When Al2 P1 Sb1 (#160) is calculated with GGA-PBEsol, the lattice constant a is 4.105 Å and the unit-cell edge length c is 20.25 Å.
When InBTeF4 (F-43m) is calculated with GGA-PBE, the lattice constant a is 7.726 Å.